* Hf6FeGa2 in P-62m, neutral Ga vacancy defect, 27-atom supercell, referenced to the pure elements: LDA (remark: doubtful: it includes the strain energy of another functional's geometry) ΔEf 3.38 eV
* WMoSeTe3 in P3m1, neutral Li interstitial, 24-atom supercell, referenced to the pure elements: rev-vdW-DF2 ΔEf -0.36 eV
* Ga2AlAsSb2 in Imm2, neutral Ga vacancy defect (next to 4 Sb), 30-atom supercell, referenced to the pure elements: PBE ΔEf 2.14 eV
* Ru4PdNi3Si4 in Pm, neutral Ru vacancy defect (site 1 of 4), 24-atom supercell, referenced to the pure elements: rev-vdW-DF2 (remark: doubtful: it includes the strain energy of another functional's geometry) ΔEf 1.09 eV
* InGaO3 in Cm, neutral In vacancy defect (4-fold site), 30-atom supercell, referenced to the pure elements: PBE (remark: doubtful: it includes the strain energy of another functional's geometry) ΔEf 6.79 eV
* GaNbS2Se2 in Pm, neutral Ga vacancy defect, 24-atom supercell, referenced to the pure elements: optB88-vdW (remark: doubtful: it includes the strain energy of another functional's geometry) ΔEf 2.33 eV
* NiSbSe4 in P2/m, neutral Sb interstitial, 24-atom cell, from the pure elements: PBE (remark: doubtful: it includes the strain energy of another functional's geometry) ΔEf 1.96 eV
* Ni3In2S2 in R-3m, neutral Ni vacancy defect, 28-atom supercell, referenced to the pure elements: PBEsol (remark: doubtful: it includes the strain energy of another functional's geometry) ΔEf 1.00 eV
* Ge3Si3N8 in Pm, neutral N vacancy defect (site 4 of 8), 28-atom supercell, referenced to the pure elements: PBEsol (remark: doubtful) ΔEf 2.72 eV
* CoNi3Si8 in P4/mmm, neutral Co vacancy defect, 48-atom supercell, referenced to the pure elements: r²SCAN ΔEf 3.48 eV
* hexagonal MoSi2, neutral Li interstitial, 27-atom supercell, Si-rich conditions: r²SCAN ΔEf 4.86 eV
* PbHgSTe in R3m, neutral S vacancy defect, 32-atom supercell, referenced to the pure elements: PBE+D3 (remark: doubtful: it includes the strain energy of another functional's geometry) ΔEf 1.05 eV
* Ni6InAs in P4/mmm, neutral In-on-As antisite defect, 32-atom supercell, referenced to the pure elements: WC (remark: doubtful: it includes the strain energy of another functional's geometry) ΔEf 0.73 eV
* ZrN in P6_3/mmc, neutral Zr vacancy defect, 36-atom supercell, N-rich conditions: PBEsol ΔEf 0.84 eV
* TiNbRu2 in P4/mmm, neutral Ru-on-Ti antisite, 32-atom cell, from the pure elements: PET-OMAD-S (machine-learned potential) ΔEf 2.60 eV
* Sc5InAlN7 in Cm, neutral O interstitial, 28-atom cell, from the pure elements: LDA (remark: doubtful: it includes the strain energy of another functional's geometry) ΔEf -0.69 eV
* phenacite-type Ge3N4, neutral N vacancy defect (site 2 of 2), 28-atom supercell, N-rich conditions: PBEsol (remark: doubtful) ΔEf 2.72 eV
* NaCl-type LaSb, neutral La vacancy defect, 32-atom supercell, Sb-rich conditions: PBEsol (remark: doubtful: it includes the strain energy of another functional's geometry) ΔEf 3.01 eV
* AuBe5-type LuCu5, neutral Lu vacancy defect, 24-atom supercell, Cu-rich conditions: PET-MAD-S 1.6 (machine-learned potential) ΔEf 2.30 eV
* Al10Sb5PAs4 in P1, neutral P-on-As antisite defect (site 4 of 4), 40-atom supercell, referenced to the pure elements: PBEsol ΔEf -0.13 eV
* PtPdTe2S2 in Pm, neutral S-on-Te antisite defect (9-fold site), 24-atom supercell, referenced to the pure elements: PBE+D3(BJ) ΔEf 0.11 eV
* MgAl2SiO6 in P-3m1, neutral Mg vacancy defect, 40-atom supercell, referenced to the pure elements: LDA (remark: doubtful: it includes the strain energy of another functional's geometry) ΔEf 9.81 eV
* BaPtZnGa in R3m, neutral Ba vacancy defect, 32-atom supercell, referenced to the pure elements: PBEsol ΔEf 2.32 eV
* γ-CuI, neutral I vacancy defect, 32-atom supercell, I-rich conditions: PBEsol ΔEf 2.67 eV
* Cd5S2SeTe2 in Cm, neutral Se-on-S antisite defect (site 1 of 2), 30-atom supercell, referenced to the pure elements: PBEsol ΔEf 0.02 eV
* BaSrTi2O6 in P4/mmm, neutral H interstitial, 30-atom cell, from the pure elements: PBE ΔEf 2.62 eV
* Se in P3121, neutral Cu interstitial, 27-atom cell, from the pure elements: PBE+D3(BJ) ΔEf 1.39 eV
* PbSi5C6 in P3m1, neutral Si-on-C antisite (site 1 of 6), 36-atom cell, from the pure elements: PBEsol ΔEf 2.91 eV
* TaNb5C6 in P-6, neutral Nb vacancy defect (site 1 of 4), 36-atom supercell, referenced to the pure elements: PET-MAD-S 1.6 (machine-learned potential) ΔEf 4.35 eV
* Zn3SeTe2 in Cmc2_1, neutral Zn vacancy defect (site 1 of 3), 24-atom supercell, referenced to the pure elements: PBE ΔEf 2.27 eV
* In3GaP3Sb in Pm, neutral Sb-on-In antisite defect (next to 3 P and 1 Sb), 32-atom supercell, referenced to the pure elements: PBE+D3(BJ) (remark: doubtful: it includes the strain energy of another functional's geometry) ΔEf 1.70 eV
* GaAl5N6 in Cm, neutral N vacancy defect (site 6 of 6), 36-atom supercell, referenced to the pure elements: MACE-MPA-0+D3(BJ) (machine-learned potential) ΔEf 5.77 eV